formula; case; theory; remark; result
amorphous InGaZnO4 of low density (5.24 g/cm³); O atom (neighbours Zn at 1.94 Å (which has 4 O), Ga at 1.95 Å (5 O), Zn at 2.04 Å (4 O), In at 2.17 Å (5 O)), defect-free, quenched sample 2, 1 eV broadening, energy scale calibrated to ZnO's measured peak; r²SCAN with a full core hole; "not checked against measurements; a learned potential made the glass"; "X-ray absorption cross-section σ at O K-edge peak 1 of 2 0.97 Mb; O K-edge XANES peak height (absolute cross section, 2nd of 2 peaks) 1.02 Mb"
amorphous In-Ga-Zn-O (In:Ga:Zn = 2:1:2); "O atom (of a hydroxyl; neighbours Zn at 1.97 Å (which has 5 O), In at 2.25 Å (6 O); H at 0.983 Å; 0.98 Å from the defect) at interstitial H (charge +1; as a hydroxyl; nearest metals Ga at 2.3 Å, Zn at 2.5 Å, In at 2.5 Å, Ga at 2.6 Å and Zn at 2.9 Å), broadening = 1 eV, energy calibrated to expt. ZnO peak"; r²SCAN with a full core hole; "not checked against measurements; a learned potential made the glass"; σ_peak of the O K-edge absorption (single peak) 1.31 Mb
amorphous In-Ga-Zn-O (In:Ga:Zn = 1:2:1); "O atom (neighbours Ga at 1.89 Å (which has 4 O), In at 2.22 Å (5 O), In at 2.23 Å (5 O), In at 2.44 Å (6 O); 1.75 Å from the defect) at an O vacancy (charge +2; the missing O was bonded to 2 In and 1 Ga; nearest metals Ga at 2.0 Å, In at 2.0 Å, In at 2.9 Å, In at 3.4 Å and Ga at 3.5 Å), broadening = 1 eV, energy calibrated to expt. ZnO peak"; r²SCAN with a full core hole; "not checked against measurements; a learned potential made the glass; includes a lasting rearrangement of the glass"; "X-ray absorption cross-section σ at O K-edge peak 1 of 2 1.42 Mb; O K-edge XANES peak height (absolute cross section, 2nd of 2 peaks) 0.61 Mb"
Ga2O3 in the amorphous state; O atom (neighbours Ga at 1.85 Å (which has 4 O), Ga at 1.85 Å (5 O), Ga at 2.08 Å (6 O)), sample 1, generated by quenching, no defect introduced, smeared by 1 eV, energy axis anchored to the peak position measured for ZnO; r²SCAN with a full core hole; "not checked against measurements; a learned potential made the glass"; "X-ray absorption cross-section σ at O K-edge peak 1 of 4 1.45 Mb; O K-edge XANES peak height (absolute cross section, 2nd of 4 peaks) 0.62 Mb; O K-edge XAS peak height (absolute cross section, 3rd of 4 peaks) 0.68 Mb; O K-edge NEXAFS peak height (absolute cross section, 4th of 4 peaks) 0.41 Mb"